Crystal; Space group; Functional; ΔHf [eV per atom]
monoclinic copper magnesium sulfide Cu3MgS8; #12; r2SCAN; -0.38
monoclinic magnesium beryllium aluminum telluride MgBeAl2Te5; #8; r2SCAN; -0.61